Simulation summary

With rev-vdW-DF2, we obtain for the band of the Si-O stretch of OH bonded to Hf and Si (mixed with the torsion of OH bonded to Si; 2 modes per cell) at the reacting site before the step Hf-O-H* + AlMe3 → Hf-O-AlMe2* + CH4 (earlier: HfCl4 binds at O-H and loses Cl as HCl, then H2O replaces the grafted group's Cl with OH, releasing HCl (three times)) on alpha-cristobalite SiO2 (101) surface carrying 4.9 × 10¹⁴ single silanols/cm² (supercell cross-section 1.6 nm²) (remark: such values missed their lab check in r2SCAN+rVV10) a harmonic wavenumber (intensity-weighted mean) of 821 cm-1.
With GGA-PBEsol, we obtain for the band of the antisymmetric Hf-O stretch of O bonded to three Hf and Mo (mixed with the Mo-O stretch of OH bonded to Hf and Mo; the 3rd highest in wavenumber of 3 such; one mode per cell) at the reacting site after the step O-MoF5* + H2O → O-MoF4(OH)* + HF (earlier: MoF6 binds at O-H and loses F as HF) on hydroxylated monoclinic HfO2(-111) with terminal and bridging OH densities of 2.3 and 2.3 nm⁻² respectively (supercell cross-section 1.3 nm²) (remark: such values missed their lab check in r2SCAN+rVV10; other bonds also changed, which the equation doesn't show; the product may have lower forms; less sure, as it couples to atoms that were held) a harmonic wavenumber of 459 cm-1.
With r2SCAN+rVV10, we obtain for the band of the rock of NH2 bonded to Si (mixed with the antisymmetric Si-N stretch of NH bonded to two Si; the 3rd highest in wavenumber of 3 such; one mode per cell) at the reacting site before the step N-H* + N-Hf(NH2)3* → (N)2Hf(NH2)2* + NH3 (earlier: HfCl4 binds at N-H and loses Cl as HCl, then NH3 replaces the grafted group's Cl with NH2, releasing HCl (three times)) on β-Si3N4(0001) with 6.0 NH2/nm² and 6.0 NH/nm² (supercell cross-section 1.5 nm²) (remark: such values missed their lab check in r2SCAN+rVV10; less sure, as it couples to atoms that were held) a harmonic wavenumber of 878 cm-1 and a harmonic wavenumber with D in place of H of 707 cm-1.
Calculations on the band of the bend of CH bonded to two C and two Mo (mixed with the bend of CH bonded to two C and Mo; C-C stretch of CH bonded to two C and Mo; the 3rd highest in wavenumber of 5 such; one mode per cell) at the reacting site after the step C5H5* → C5H4* + H* (earlier: Cp is adsorbed alone) on clean Mo(110) (supercell cross-section 1.1 nm²) with r2SCAN+rVV10 (remark: such values missed their lab check in r2SCAN+rVV10; the product may have lower forms) yield a harmonic wavenumber of 1002 cm-1.
Calculations on the band of the skeletal bend at C bonded to two C and O (mixed with the skeletal bend at Ir bonded to four O and Si; the 4th highest in wavenumber of 4 such; 2 modes per cell) at the reacting site after the step Si-H* + Ir(acac)3 → Si-Ir(acac)2* + Hacac on Si(100)-(2×1), with one H on each dimer atom (1.2 nm² cell) with r2SCAN+rVV10 (remark: the product may have lower forms) yield a harmonic wavenumber (intensity-weighted mean) of 439 cm-1 and a harmonic wavenumber with D in place of H of 404 cm-1.
Calculations on the band of the rock of CH2 bonded to C and Zn (mixed with the rock of CH3 bonded to C; one mode per cell) at the reacting site after the step ZnEt2 → ZnEt* + Et* on bare Ir(111) (1.0 nm² cell) with r2SCAN+rVV10 (remark: such values missed their lab check in r2SCAN+rVV10; noisy force constants; the product may have lower forms) yield a harmonic wavenumber of 612 cm-1 and a harmonic wavenumber with D in place of H of 463 cm-1.
Calculations on the band of the bend of OH bonded to Ga and In (the higher in wavenumber of 2 such; one mode per cell) at the reacting site before the step O-H* + O-HfCl3* → (O)2HfCl2* + HCl (earlier: HfCl4 binds at O-H and loses Cl as HCl) on OH-terminated amorphous InGaZnO4 (6.9 OH nm⁻²) (supercell cross-section 1.2 nm²) with r2SCAN+rVV10 (remark: such values missed their lab check in r2SCAN+rVV10; one small patch, and a learned potential made the glass) yield a harmonic wavenumber of 853 cm-1 and a harmonic wavenumber with D in place of H of 660 cm-1.
With r2SCAN meta-GGA, we obtain for a defect pair of aluminum-site hafnium and a hydrogen interstitial defect in rhombohedral perovskite LaAlO3 (charge +1, C1 symmetry, local vibrational mode: the 3rd highest of 4) (remark: its lab check passed, but had no case like this; may depend on the cell's size and k-points) a harmonic wavenumber of 871 cm-1.